Simulation summary

crystal; symmetry; functional; magnitude of the valence-band spin splitting [meV]; valence-band linear Rashba/Dresselhaus spin-splitting coefficient [eV Å]; spin splitting of the conduction band [meV]; spin-splitting strength α in the conduction band [eV Å]
BaHf2O5; C2/m; r²SCAN + SOC; 0.00; 0.00; 0.00; 0.00